DFT results

## rutile (TiO<sub>2</sub>), substitutional Mg on the Ti site, net magnetization 0 μB (q = 0), 1 μB (q = -1), metastable geometry for q = -1
DD-r2SCAN results
remark: the same atoms are lower as another defect; one charge is never the lowest (negative U); depends on the cell's size; from an extrapolated curve; such values missed their lab check
reorganization energy in charge state -1, from the optimized geometry of charge state 0: 0.81 eV
Huang–Rhys factor in charge state -1, starting from the geometry of charge state 0: 17

## rutile SnO2 (P42/mnm), Zn on Sn's site, net spin 2 μB at charge 0 and 1 μB at charge -1
hybrid DFT (HSE06) results
remark: the same atoms are lower as another defect; such values missed their lab check
reorganization energy in charge state 0, from the optimized geometry of charge state -1: 0.94 eV
Huang–Rhys factor in charge state 0, starting from the geometry of charge state -1: 29
effective vibrational energy ħΩ of the charge 0 state along the 0/-1 configuration coordinate: 26 meV
reorganization energy in charge state -1, from the optimized geometry of charge state 0: 1.30 eV
Huang–Rhys factor in charge state -1, starting from the geometry of charge state 0: 38
effective vibrational energy ħΩ of the charge -1 state along the 0/-1 configuration coordinate: 30 meV

## c-In<sub>2</sub>O<sub>3</sub>, substitutional Mg on the In site, In site with 6 O ligands, mean bond length 2.19 Å, net spin moment 2 μB when the charge is +1 and 1 μB when it is 0
DFT (r2SCAN) results
remark: the same atoms are lower as another defect; one charge would lose its carrier to a band; from an extrapolated curve; such values missed their lab check
reorganization energy in charge state +1, from the optimized geometry of charge state 0: 0.26 eV
Huang–Rhys factor in charge state +1, starting from the geometry of charge state 0: 4.7

## magnesium oxide (MgO), O self-interstitial, spin magnetic moments of 1 and 0 μB in charge states +1 and 0, respectively
DFT (r2SCAN) results
remark: from an extrapolated curve; such values missed their lab check
reorganization energy in charge state +1, from the optimized geometry of charge state 0: 0.75 eV
Huang–Rhys factor in charge state +1, starting from the geometry of charge state 0: 12

## cubic Y<sub>2</sub>O<sub>3</sub>, substitutional Sb on the Y site, Y site with 6 O ligands, mean bond length 2.28 Å, net spin moment 0 μB when the charge is +2 and 1 μB when it is +1
DFT (r2SCAN) results
remark: one charge is never the lowest (negative U); such values missed their lab check
reorganization energy in charge state +2, from the optimized geometry of charge state +1: 1.56 eV
Huang–Rhys factor in charge state +2, starting from the geometry of charge state +1: 26
effective vibrational energy ħΩ of the charge +2 state along the +2/+1 configuration coordinate: 58 meV
reorganization energy in charge state +1, from the optimized geometry of charge state +2: 1.14 eV
Huang–Rhys factor in charge state +1, starting from the geometry of charge state +2: 22
effective vibrational energy ħΩ of the charge +1 state along the +2/+1 configuration coordinate: 46 meV

## m-ZrO<sub>2</sub>, substitutional Ni on the Zr site, spin magnetic moments of 1 and 2 μB in charge states -1 and -2, respectively
DD-r2SCAN results
remark: such values missed their lab check
reorganization energy in charge state -1, from the optimized geometry of charge state -2: 1.00 eV
Huang–Rhys factor in charge state -1, starting from the geometry of charge state -2: 20
effective vibrational energy ħΩ of the charge -1 state along the -1/-2 configuration coordinate: 42 meV
reorganization energy in charge state -2, from the optimized geometry of charge state -1: 1.24 eV
Huang–Rhys factor in charge state -2, starting from the geometry of charge state -1: 27
effective vibrational energy ħΩ of the charge -2 state along the -1/-2 configuration coordinate: 41 meV

## β-Si3N4 (P63/m), Al on Si's site next to O on N's site, on the N site with 3 Si neighbours at a mean 1.73 Å, net spin 1 μB at charge -1 and 0 μB at charge -2
DFT (r2SCAN) results
remark: one charge is never the lowest (negative U); the pair isn't bound at some charges; such values missed their lab check
reorganization energy in charge state -1, from the optimized geometry of charge state -2: 1.23 eV
Huang–Rhys factor in charge state -1, starting from the geometry of charge state -2: 25
effective vibrational energy ħΩ of the charge -1 state along the -1/-2 configuration coordinate: 44 meV
reorganization energy in charge state -2, from the optimized geometry of charge state -1: 1.28 eV
Huang–Rhys factor in charge state -2, starting from the geometry of charge state -1: 25
effective vibrational energy ħΩ of the charge -2 state along the -1/-2 configuration coordinate: 47 meV

## hafnium oxide (HfO<sub>2</sub>) (Pca2<sub>1</sub>, no. 29), substitutional W on the Hf site, spin magnetic moments of 2 and 1 μB in charge states -2 and -3, respectively
DD-r2SCAN results
remark: one charge is never the lowest (negative U); such values missed their lab check
reorganization energy in charge state -2, from the optimized geometry of charge state -3: 1.33 eV
Huang–Rhys factor in charge state -2, starting from the geometry of charge state -3: 61
effective vibrational energy ħΩ of the charge -2 state along the -2/-3 configuration coordinate: 18 meV
reorganization energy in charge state -3, from the optimized geometry of charge state -2: 1.32 eV
Huang–Rhys factor in charge state -3, starting from the geometry of charge state -2: 65
effective vibrational energy ħΩ of the charge -3 state along the -2/-3 configuration coordinate: 17 meV

## wurtzite GaN (P63mc), Li on Ga's site next to S on N's site, net spin 1 μB at charge 0 and 0 μB at charge -1
DFT (r2SCAN) results
remark: from an extrapolated curve; such values missed their lab check
reorganization energy in charge state 0, from the optimized geometry of charge state -1: 0.29 eV
Huang–Rhys factor in charge state 0, starting from the geometry of charge state -1: 7.4

## zinc-blende GaAs (F-43m), Cl on As's site, net spin 1 μB at charge +1 and 0 μB at charge 0
DD-r2SCAN results
remark: one charge is never the lowest (negative U); from an extrapolated curve; such values missed their lab check
reorganization energy in charge state +1, from the optimized geometry of charge state 0: 1.17 eV

## α-Al2O3 (R-3c), Ge on Al's site next to a vacancy of O, net spin 1 μB at charge 0 and 0 μB at charge -1
DD-r2SCAN results
remark: such values missed their lab check
reorganization energy in charge state 0, from the optimized geometry of charge state -1: 1.35 eV
Huang–Rhys factor in charge state 0, starting from the geometry of charge state -1: 24
effective vibrational energy ħΩ of the charge 0 state along the 0/-1 configuration coordinate: 48 meV
reorganization energy in charge state -1, from the optimized geometry of charge state 0: 1.40 eV
Huang–Rhys factor in charge state -1, starting from the geometry of charge state 0: 24
effective vibrational energy ħΩ of the charge -1 state along the 0/-1 configuration coordinate: 50 meV

## 4H-SiC, F–C defect pair (F<sub>C</sub>–C<sub>Si</sub>), hk configuration, Si(h) and C(k) sites, total magnetic moment 1 μ_B for q = 0 and 0 μ_B for q = -1
hybrid DFT (HSE06) results
remark: such values missed their lab check
reorganization energy in charge state 0, from the optimized geometry of charge state -1: 0.64 eV
Huang–Rhys factor in charge state 0, starting from the geometry of charge state -1: 9.9
effective vibrational energy ħΩ of the charge 0 state along the 0/-1 configuration coordinate: 60 meV
reorganization energy in charge state -1, from the optimized geometry of charge state 0: 0.38 eV
Huang–Rhys factor in charge state -1, starting from the geometry of charge state 0: 6.7
effective vibrational energy ħΩ of the charge -1 state along the 0/-1 configuration coordinate: 48 meV

## aluminum nitride (AlN), substitutional Au on the Al site, spin magnetic moments of 1 and 0 μB in charge states -1 and -2, respectively
DFT (r2SCAN) results
remark: such values missed their lab check
reorganization energy in charge state -1, from the optimized geometry of charge state -2: 0.60 eV
Huang–Rhys factor in charge state -1, starting from the geometry of charge state -2: 21
effective vibrational energy ħΩ of the charge -1 state along the -1/-2 configuration coordinate: 21 meV
reorganization energy in charge state -2, from the optimized geometry of charge state -1: 0.69 eV
Huang–Rhys factor in charge state -2, starting from the geometry of charge state -1: 27
effective vibrational energy ħΩ of the charge -2 state along the -1/-2 configuration coordinate: 19 meV

## hexagonal BN, substitutional C on the B site, spin magnetic moments of 0 and 1 μB in charge states +1 and 0, respectively
HISS results
remark: such values missed their lab check
reorganization energy in charge state +1, from the optimized geometry of charge state 0: 0.75 eV
Huang–Rhys factor in charge state +1, starting from the geometry of charge state 0: 6.7
effective vibrational energy ħΩ of the charge +1 state along the +1/0 configuration coordinate: 103 meV
reorganization energy in charge state 0, from the optimized geometry of charge state +1: 0.51 eV
Huang–Rhys factor in charge state 0, starting from the geometry of charge state +1: 5.2
effective vibrational energy ħΩ of the charge 0 state along the +1/0 configuration coordinate: 86 meV

## tetragonal GeO<sub>2</sub>, substitutional Nb on the Ge site, spin magnetic moments of 0 and 1 μB in charge states +1 and 0, respectively
DD-r2SCAN results
remark: such values missed their lab check
reorganization energy in charge state +1, from the optimized geometry of charge state 0: 0.87 eV
Huang–Rhys factor in charge state +1, starting from the geometry of charge state 0: 12
effective vibrational energy ħΩ of the charge +1 state along the +1/0 configuration coordinate: 65 meV
reorganization energy in charge state 0, from the optimized geometry of charge state +1: 0.86 eV
Huang–Rhys factor in charge state 0, starting from the geometry of charge state +1: 12
effective vibrational energy ħΩ of the charge 0 state along the +1/0 configuration coordinate: 64 meV

## beta-Ga<sub>2</sub>O<sub>3</sub>, substitutional K on the Ga site, Ga site surrounded by 4 O atoms averaging 1.84 Å away, m<sub>tot</sub>(q = +2) = 4 μB, m<sub>tot</sub>(q = +1) = 3 μB, q = +1 not in its ground-state configuration
DFT (r2SCAN) results
remark: the same atoms are lower as another defect; the spin is unsure; one charge would lose its carrier to a band; from an extrapolated curve; such values missed their lab check
reorganization energy in charge state +2, from the optimized geometry of charge state +1: 0.64 eV
Huang–Rhys factor in charge state +2, starting from the geometry of charge state +1: 20